First-principles data

r2SCAN+rVV10 gives a shorted capacitor of tetragonal (P4mm) KNbO3 (001) between NbO2-ended SrNbO3(001) electrodes (17 cation planes thick, ending in KO, cubic perovskite SrNbO3 strained to fit the film, started as one domain, polarity named as it started, at the interface that the polarization points toward) (remark: not checked against measurements; the film split into two opposed domains, so its polarization and field are only means) a number of contacts per unit area between film K and electrode Nb atoms of 25.4 per nm², a closest K(film)···Nb(electrode) contact of 3.47 Å, an average contact length d_avg from potassium in the film to niobium in the electrode of 3.47 Å, a number of contacts per unit area between film K and electrode Sr atoms of 6.3 per nm², a closest K(film)···Sr(electrode) contact of 4.05 Å and an average contact length d_avg from potassium in the film to strontium in the electrode of 4.05 Å.